DFT results

Crystal	Space group	Theory	Remark	Mixing energy relative to CaO and MgO in the Fm-3m structure [meV per atom]
Ca3 Mg1 O4	No. 221	PBEsol	doubtful: the cell and its end members may not have kept one structure	96.01